Calculated properties

formula, system, method, remark, result
reaction Ru(acac)2(CO)2* + O* → Ru(acac)(CO)2* + CH3C(O)2CHC(CH3)O* on Ru(0001) precovered with 5.0 O per nm², "1.59 nm² cell, acac: acetylacetonate", harmonic transition-state theory on RPBE//rev-vdW-DF2, "a lower path, on which other bonds change too, may exist; only an estimate, as no saddle converged; may be too fast, as any rise to the separated fragments isn't counted", "lg(k_f/s⁻¹) at 200 °C, site-normalised, unit coverages 1.7; lg(k_f/s⁻¹) at 300 °C, site-normalised, unit coverages 3.8; lg(k_f/s⁻¹) at 400 °C, site-normalised, unit coverages 5.3"
reaction Ir(Cp)* + O* → Ir* + cyclo[CH(O)CHCHCHCH]* on Ir(100), -, harmonic transition-state theory on r2SCAN+rVV10//rev-vdW-DF2, "the same calculation in rev-vdW-DF2 missed its lab check on barriers; the saddle is only one stage's, and another may be higher; DFT didn't follow the whole path; the saddle is mainly another motion than the bond's breaking", "lg(k_f/s⁻¹) at 200 °C, site-normalised, unit coverages -9.4; lg(k_f/s⁻¹) at 300 °C, site-normalised, unit coverages -5.8; lg(k_f/s⁻¹) at 400 °C, site-normalised, unit coverages -3.2; log10 of the site-normalized backward rate constant in s⁻¹ at unit coverages, 300 °C 1.5"
the reaction CH2CCH* → CH2C* + CH* on Al-terminated Ni2Al3(10-11), -, harmonic transition-state theory on RPBE//rev-vdW-DF2, a much lower path may exist, "lg(k_fwd/s⁻¹) at 200 °C -7.7; lg(k_fwd/s⁻¹) at 300 °C -4.0; lg(k_fwd/s⁻¹) at 400 °C -1.5; log10 of the site-normalized backward rate constant in s⁻¹ at unit coverages, 300 °C -11.4"
the reaction CH3CH(CH3)OH* → CH3C(CH3)OH* + H* on Rh(111) precovered with 3.0 CH2CHCH2 per nm², 1.01 nm² cell, harmonic transition-state theory on RPBE//rev-vdW-DF2, "may be too fast, as any rise to the separated fragments isn't counted; the reactant is unbound in this method, so this means little", lg(k_fwd/s⁻¹) at 200 °C -5.6; lg(k_fwd/s⁻¹) at 300 °C -2.6; lg(k_fwd/s⁻¹) at 400 °C -0.5
"SiHBr3(ads) → SiHBr2(ads) + Br(ads) on C54-TiSi2(131) (Si/Ti termination, a < b < c)", -, harmonic transition-state theory on rev-vdW-DF2, this method missed its lab check on barriers; it probably has a faster way to split; further bonds break past the saddle, "lg(k_fwd/s⁻¹) at 200 °C 12.8; lg(k_fwd/s⁻¹) at 300 °C 12.8; lg(k_fwd/s⁻¹) at 400 °C 12.9; log10 of the site-normalized backward rate constant in s⁻¹ at unit coverages, 300 °C -7.8; log10 of the reactive sticking probability at 300 °C 0.0"
reaction Mo(PhEt)2* + O* → Mo(PhEt)* + cyclo[C(CH2CH3)CHCH(O)CHCHCH]* on Mo(111), PhEt: ethylbenzene, harmonic transition-state theory on r2SCAN+rVV10//rev-vdW-DF2, "the same calculation in rev-vdW-DF2 missed its lab check on barriers; an adsorbate's ring lies on the surface, and has nearly left its metal; the barrier may be far too high, as the path may not begin at the reactant's lowest pose; only an estimate, as no saddle converged", "lg(k_f/s⁻¹) at 200 °C, site-normalised, unit coverages 7.0; lg(k_f/s⁻¹) at 300 °C, site-normalised, unit coverages 8.0; lg(k_f/s⁻¹) at 400 °C, site-normalised, unit coverages 8.6"
"Al(C2H5)Cl(ads) → AlCl(ads) + C2H5(ads) on η2-phase CuAl(001), Al/Cu-terminated, Miller indices referred to axes b < c < a", -, harmonic transition-state theory on r2SCAN+rVV10//rev-vdW-DF2, the same calculation in rev-vdW-DF2 missed its lab check on barriers, "lg(k_fwd/s⁻¹) at 200 °C 4.5; lg(k_fwd/s⁻¹) at 300 °C 5.9; lg(k_fwd/s⁻¹) at 400 °C 6.8; log10 of the site-normalized backward rate constant in s⁻¹ at unit coverages, 300 °C 7.1"
reaction Cu(hfac)(cod)* → Cu(hfac)* + cod* on Al-terminated θ-CuAl2(001) precovered with 15.9 Al per nm², "1.83 nm² cell, cod: 1,5-cyclooctadiene, hfac: hexafluoroacetylacetonate", harmonic transition-state theory on RPBE//rev-vdW-DF2, "the surface itself rearranges; the saddle has no imaginary mode on a rigid slab; may be too fast, as any rise to the separated fragments isn't counted", lg(k_fwd/s⁻¹) at 200 °C 6.3; lg(k_fwd/s⁻¹) at 300 °C 7.4; lg(k_fwd/s⁻¹) at 400 °C 8.3
the reaction cyclo[C(CH2CH3)CH2CH2CH2CH]* → cyclo[C(CH2CH3)CH2CH2CHCH]* + H* on Al-terminated NiAl(100), -, harmonic transition-state theory on RPBE//rev-vdW-DF2, -, "lg(k_fwd/s⁻¹) at 200 °C 4.6; lg(k_fwd/s⁻¹) at 300 °C 6.1; lg(k_fwd/s⁻¹) at 400 °C 7.2; log10 of the site-normalized backward rate constant in s⁻¹ at unit coverages, 300 °C 3.8; log10 of the reactive sticking probability at 300 °C -8.4"
the reaction SiH2* → SiH* + H* on Si-terminated tetragonal MoSi2(112), -, harmonic transition-state theory on optB88-vdW//rev-vdW-DF2, the same calculation in rev-vdW-DF2 missed its lab check on barriers, lg(k_fwd/s⁻¹) at 200 °C 6.4; lg(k_fwd/s⁻¹) at 300 °C 7.4; lg(k_fwd/s⁻¹) at 400 °C 8.2